MnCo₄Al₂In in Pmmm, no. 47; SevenNet-l3i5 (machine-learned potential); lowest optical-branch frequency at the BZ center (negative for an imaginary mode) 68.82 cm^-1
Hg₂Zn₃Se₄Te in R3m, no. 160; PET-MAD-S 1.6 (machine-learned potential); lowest optical-branch frequency at the BZ center (negative for an imaginary mode) 18.18 cm^-1
PbHOBr in P6₃mc, no. 186; r2SCAN meta-GGA; lowest optical-branch frequency at the BZ center (negative for an imaginary mode) 28.79 cm^-1
SiSn in P6₃mc, no. 186, ε_biax = -1% in the (0001) plane; r2SCAN meta-GGA; lowest optical-branch frequency at the BZ center (negative for an imaginary mode) 30.25 cm^-1
CdZn₄SSe₄ in R3m, no. 160; DFT (PBEsol); lowest optical-branch frequency at the BZ center (negative for an imaginary mode) 30.44 cm^-1
Si4CGe3 in P3m1; PET-OMAD-S (machine-learned potential); lowest optical-branch frequency at the BZ center (negative for an imaginary mode) 52.26 cm^-1
HgPt₃Al₈ in Pm3̄m, no. 221; r2SCAN meta-GGA; lowest optical-branch frequency at the BZ center (negative for an imaginary mode) 92.18 cm^-1
BaMg3O4 in Cmmm; MACE-MPA-0 (machine-learned potential); lowest optical-branch frequency at the BZ center (negative for an imaginary mode) -159.8 cm^-1